formula	case	method	remark	result
a-SiO2 slab with 4.1 surface OH per nm²	(2,4-dimethylpentadienyl)(ethylcyclopentadienyl)ruthenium adsorbed on a full inhibitor layer of bis(dimethylamino)dimethylsilane (bound by SiMe2(NMe2)2 + H* → SiC4H12N* + C2H7N; 2.1 per nm²), less one molecule per cell,, 1.45 nm² cell	transition-state theory on r²SCAN+rVV10	not checked against measurements; one patch of a glass that a learned potential made; the reference layer relaxed to a lower form; the slab has a lower form; with estimated vibrations	kB T² d ln k_des/dT for molecular desorption at 250 °C 0.76 eV; log10 of the pre-exponential factor for molecular desorption in s⁻¹ at 250 °C 18.9; log10(k_des/s⁻¹) for molecular desorption at 150 °C 9.8; log10(k_des/s⁻¹) for molecular desorption at 250 °C 11.6; log10(k_des/s⁻¹) for molecular desorption at 350 °C 12.7
amorphous HfO2 with 6.7 OH per nm²	chlorotrimethylsilane adsorbed, 1.19 nm² cell	transition-state theory on rev-vdW-DF2//r²SCAN+rVV10	not checked against measurements; one patch of a glass that a learned potential made	kB T² d ln k_des/dT for molecular desorption at 250 °C 0.61 eV; log10(k_des/s⁻¹) for molecular desorption at 150 °C 9.1; log10(k_des/s⁻¹) for molecular desorption at 250 °C 10.5; log10(k_des/s⁻¹) for molecular desorption at 350 °C 11.4; log10(k_des/s⁻¹) for molecular desorption at 450 °C 12.0
bare Ru(0001)	TiCl4 adsorbed on a full inhibitor layer of butanethiol (bound by BuSH → C4H9S* + ½ H2; 5.7 per nm²), 1.57 nm² cell	transition-state theory on optB88-vdW//r²SCAN+rVV10	not checked against measurements; with estimated vibrations	kB T² d ln k_des/dT for molecular desorption at 250 °C 0.65 eV; log10(k_des/s⁻¹) for molecular desorption at 150 °C 8.4; log10(k_des/s⁻¹) for molecular desorption at 250 °C 9.9; log10(k_des/s⁻¹) for molecular desorption at 350 °C 10.9
a-Si2N2O (NH2: 1.7 nm⁻², OH: 3.4 nm⁻², NH: 3.4 nm⁻²)	(tert-butyl)phosphine adsorbed, 1.18 nm² cell	transition-state theory on ωB97M-V//r²SCAN+rVV10	not checked against measurements; one patch of a glass that a learned potential made; the slab has a lower form	kB T² d ln k_des/dT for molecular desorption at 250 °C 0.46 eV; log10(k_des/s⁻¹) for molecular desorption at 150 °C 10.6; log10(k_des/s⁻¹) for molecular desorption at 250 °C 11.7; log10(k_des/s⁻¹) for molecular desorption at 350 °C 12.4; log10(k_des/s⁻¹) for molecular desorption at 450 °C 12.8
a-Si3N4 slab terminated by NH2 (4.3 nm⁻²) and NH (4.3 nm⁻²)	tricarbonyl(trimethylenemethane)ruthenium adsorbed on a full inhibitor layer of butylamine (bound by BuNH2 → C4H11N*; 1.7 per nm²), 1.16 nm² cell	transition-state theory on ωB97M-V//r²SCAN+rVV10	not checked against measurements; one patch of a glass that a learned potential made; the reference layer relaxed to a lower form; the slab has a lower form; with estimated vibrations	kB T² d ln k_des/dT for molecular desorption at 250 °C 0.75 eV; log10(k_des/s⁻¹) for molecular desorption at 150 °C 8.5; log10(k_des/s⁻¹) for molecular desorption at 250 °C 10.3; log10(k_des/s⁻¹) for molecular desorption at 350 °C 11.4
W(110) (clean surface)	diethyl disulfide adsorbed, 1.13 nm² cell	transition-state theory on r²SCAN+rVV10	a lower, reacted state exists	kB T² d ln k_des/dT for molecular desorption at 250 °C 2.48 eV; log10 of the pre-exponential factor for molecular desorption in s⁻¹ at 250 °C 17.7; log10(k_des/s⁻¹) for molecular desorption at 150 °C -11.8; log10(k_des/s⁻¹) for molecular desorption at 250 °C -6.2; log10(k_des/s⁻¹) for molecular desorption at 350 °C -2.3; log10(k_des/s⁻¹) for molecular desorption at 450 °C 0.4
a-Al2O3 slab with 7.2 surface OH per nm²	Mo(CO)6 adsorbed on a full inhibitor layer of pyridine (bound by pyridine → pyridine*; 0.9 per nm²), 1.11 nm² cell	transition-state theory on r²SCAN+rVV10	not checked against measurements; one patch of a glass that a learned potential made; the slab has a lower form; with estimated vibrations	kB T² d ln k_des/dT for molecular desorption at 250 °C 0.78 eV; log10 of the pre-exponential factor for molecular desorption in s⁻¹ at 250 °C 16.4; log10(k_des/s⁻¹) for molecular desorption at 150 °C 7.2; log10(k_des/s⁻¹) for molecular desorption at 250 °C 9.0; log10(k_des/s⁻¹) for molecular desorption at 350 °C 10.1
Mo(110) (clean surface)	chlorotrimethylsilane adsorbed, 1.12 nm² cell	transition-state theory on rev-vdW-DF2//r²SCAN+rVV10	this method missed its lab check on desorption	kB T² d ln k_des/dT for molecular desorption at 250 °C 0.59 eV; log10(k_des/s⁻¹) for molecular desorption at 150 °C 8.7; log10(k_des/s⁻¹) for molecular desorption at 250 °C 10.0; log10(k_des/s⁻¹) for molecular desorption at 350 °C 10.9; log10(k_des/s⁻¹) for molecular desorption at 450 °C 11.6
clean TiN(100)	(2,4-dimethylpentadienyl)(ethylcyclopentadienyl)ruthenium adsorbed on a full inhibitor layer of aniline (bound by aniline → C6H6N* + ½ H2; 4.5 per nm²), less one molecule per cell,, 1.78 nm² cell	transition-state theory on optB88-vdW//r²SCAN+rVV10	not checked against measurements; its electronic state is in doubt; with estimated vibrations	kB T² d ln k_des/dT for molecular desorption at 250 °C 0.84 eV; log10(k_des/s⁻¹) for molecular desorption at 150 °C 8.9; log10(k_des/s⁻¹) for molecular desorption at 250 °C 10.8; log10(k_des/s⁻¹) for molecular desorption at 350 °C 12.1
a-WO3 surface (4.1 OH nm⁻²) representing the native oxide of tungsten	butanethiol adsorbed, 1.46 nm² cell	transition-state theory on HSE06-D3(BJ)//r²SCAN+rVV10	not checked against measurements; one patch of a glass that a learned potential made	kB T² d ln k_des/dT for molecular desorption at 250 °C 0.89 eV; log10(k_des/s⁻¹) for molecular desorption at 150 °C 6.6; log10(k_des/s⁻¹) for molecular desorption at 250 °C 8.6; log10(k_des/s⁻¹) for molecular desorption at 350 °C 10.0; log10(k_des/s⁻¹) for molecular desorption at 450 °C 11.0